Simulation summary

formula	space group	case	theory	remark	result
Ti2S	P63/mmc	-	PBEsol+DMFT	-	max. long-lived d moment (PM state) 0.127 μ_B; highest instantaneous on-site magnetic moment of the d electrons 1.616 μ_B; ratio of the quasiparticle effective mass to the band mass 1.196
Ti3Cu	Pm-3n	-	PBEsol+DMFT	-	max. long-lived d moment (PM state) 0.266 μ_B; highest instantaneous on-site magnetic moment of the d electrons 1.678 μ_B; ratio of the quasiparticle effective mass to the band mass 1.271
Be5Ti	P6/mmm	on the lattice of Be5Hf	PBEsol+DMFT	-	max. long-lived d moment (PM state) 0.247 μ_B; highest instantaneous on-site magnetic moment of the d electrons 1.761 μ_B; ratio of the quasiparticle effective mass to the band mass 1.232
A15 Mo3Si	Pm-3n	-	PBEsol+DMFT	-	max. long-lived d moment (PM state) 0.053 μ_B; highest instantaneous on-site magnetic moment of the d electrons 1.740 μ_B; ratio of the quasiparticle effective mass to the band mass 1.093
Zr3Au6Fe2Co	C2/m	-	PBEsol+DMFT	-	max. long-lived d moment (PM state) 0.274 μ_B; highest instantaneous on-site magnetic moment of the d electrons 1.869 μ_B; ratio of the quasiparticle effective mass to the band mass 1.182
HfTiSn4	I422	-	PBEsol+DMFT	-	max. long-lived d moment (PM state) 0.255 μ_B; highest instantaneous on-site magnetic moment of the d electrons 1.663 μ_B; ratio of the quasiparticle effective mass to the band mass 1.127
AgMnO2	C2/m	+2% biaxial strain in the (100) plane, other dimensions held	PBEsol+DMFT	not the ground state	max. long-lived d moment (PM state) 3.916 μ_B; highest instantaneous on-site magnetic moment of the d electrons 3.991 μ_B
HfZr2TiO8	I-42m	-1% biaxial strain in the (001) plane	PBEsol+DMFT	-	max. long-lived d moment (PM state) 0.000 μ_B; highest instantaneous on-site magnetic moment of the d electrons 1.187 μ_B
BaMn2Sb2	Fmmm	-	PBEsol+DMFT	-	max. long-lived d moment (PM state) 3.595 μ_B; highest instantaneous on-site magnetic moment of the d electrons 3.718 μ_B
Sr3Cu2O5	Immm	-	PBEsol+DMFT	doubtful: the run may have ended in a false, metastable or unconverged electronic or spin state	max. long-lived d moment (PM state) 0.462 μ_B; highest instantaneous on-site magnetic moment of the d electrons 0.844 μ_B; ratio of the quasiparticle effective mass to the band mass 4.013
Hf2V2CN2	Imm2	-	PBEsol+DMFT	-	max. long-lived d moment (PM state) 0.582 μ_B; highest instantaneous on-site magnetic moment of the d electrons 1.919 μ_B; ratio of the quasiparticle effective mass to the band mass 1.518
Hf2CrAuC	P4/mmm	at 4 GPa	PBEsol+DMFT	-	max. long-lived d moment (PM state) 0.586 μ_B; highest instantaneous on-site magnetic moment of the d electrons 1.992 μ_B; ratio of the quasiparticle effective mass to the band mass 1.297